Computed values

With a fit to the RPA's screening (on r2SCAN's bands), we obtain for 8H-SiC a screening wavenumber of 1.42 Å⁻¹. Calculations on WSi2N4 [P-6m2, no. 187] with a fit to the RPA's screening (on r2SCAN's bands) yield a screening wavenumber of 1.40 Å⁻¹. With a fit to the RPA's screening (on r2SCAN's bands), we obtain for Suzuki-type MgNa6Br8 a screening wavenumber of 1.17 Å⁻¹. With a fit to the RPA's screening (on r2SCAN's bands), we obtain for Ge3SiS8 [Cc, no. 9] a screening wavenumber of 1.22 Å⁻¹.